First-principles data

Task: estimate the LDA result for hexagonal InN(10-10) (6.1 Å film).
Answer: valence band maximum below the vacuum level 5.51 eV

Q: What does HSE06@PBE give for hexagonal Y2O3(11-20) [P-3m1, No. 164] (7.3 Å film)?
A: The valence band maximum below the vacuum level is 5.56 eV.

Task: estimate the r2SCAN+D4 result for a 2D slab of Cd3Br4Cl2 [P-1, No. 2] (1 layer).
Answer: valence band maximum below the vacuum level 7.74 eV

Task: estimate the HSE06@PBE result for a 2D slab of ordered In0.5Ga0.5S [R3m, No. 160] (4 layers) (remark: doubtful).
Answer: valence band maximum below the vacuum level 6.66 eV